According to DFT-LDA, Ti₃VO₈ [P6₃mc] (remark: doubtful: it includes the strain energy of another functional's geometry) has a total energy with respect to the Cmmm (form 1) structure of 106.4 meV atom⁻¹.